{"formula": "Al2PCl2Br", "sg": "P2/m, monoclinic", "case": "+3% [001]/[010] shear strain", "xc": "HSEsol", "remark": "doubtful: the cell may not be fully relaxed", "calculated minimum direct band gap [eV]": 2.680}
{"formula": "rubidium lithium oxide RbLiO", "sg": "P63/mmc, hexagonal", "xc": "LDA", "conduction-band effective mass [mₑ]": 0.36}
{"formula": "bismuth disulfide", "sg": "C2/m, monoclinic", "case": "uniaxial [100] strain of +1.6%, laterally clamped", "xc": "PBEsol", "average distance from each atom to its closest neighbor [Å]": 2.452, "shortest bond length from S to its first coordination sphere [Å]": 2.059, "maximum first-shell S–neighbour separation r_max [Å]": 2.827}
{"formula": "NaAlSTe", "sg": "Pmm2, orthorhombic", "xc": "TPSS", "remark": "doubtful: it includes the strain energy of another functional's geometry", "formation energy from the elements [eV atom⁻¹]": -0.88}